Calculated properties

When interstitial O in amorphous InGaZnO4 (at a site where it rests at charge 0 as a peroxide ion, with O bonded to Zn at 2.05 Å, Ga at 2.07 Å, and O bonded to Ga at 1.95 Å, Zn at 2.10 Å, In at 2.28 Å, Fermi level at the conduction band minimum, against ½O2) is calculated with DD-PBE0 (remark: a learned potential made the glass; not checked against measurements, and a related check on crystals missed; a single hole may be bound too weakly; one site in one model), the formation energy (charge -1) is -0.40 eV.

We ran RPBE//r2SCAN+rVV10 on the reaction Si* + HfCl4(g) → [1 Hf in Si's place]* + SiCl4(g) at a top Si atom (originally bonded to 4 O) on a-SiO₂ with free OH at 1.4 per nm² (1.45 nm² cell) (remark: not checked against measurements; one patch of a glass that a learned potential made; the site is in a strained three-membered ring; the surface is metastable, as it has a lower form) and found that its reaction energy of the conversion is 0.84 eV.

We ran rev-vdW-DF2 on CHCHCHCHC on the (101̄1) surface of ruthenium and found that its shortest bond from adsorbate C to surface Ru is 2.04 Å, its longest C-C bond length within the adsorbate is 1.46 Å and its longest C-H bond length within the adsorbate is 1.14 Å.

We ran r2SCAN+rVV10 on an isolated slab with 8 metal-atom layers built from bulk ferroelectric Pca21 HfO₂ in the (011) orientation (polar axis c, at -3% biaxial strain, bare) (remark: this method missed its lab check; it may have no barrier to the lower form; only metastable) and found that its change from the bulk in the spacing between cation layers 1 and 2 (counted from the polarization's positive face) is 4.3 %, its change from the bulk in the spacing between cation layers 2 and 3 (counted from the polarization's positive face) is -0.6 %, its change from the bulk in the spacing between cation layers 3 and 4 (counted from the polarization's positive face) is -2.3 %, its change from the bulk in the spacing between cation layers 4 and 5 (counted from the polarization's positive face) is 2.5 %, its change from the bulk in the spacing between cation layers 5 and 6 (counted from the polarization's positive face) is -2.8 % and its change from the bulk in the spacing between cation layers 6 and 7 (counted from the polarization's positive face) is 8.5 %.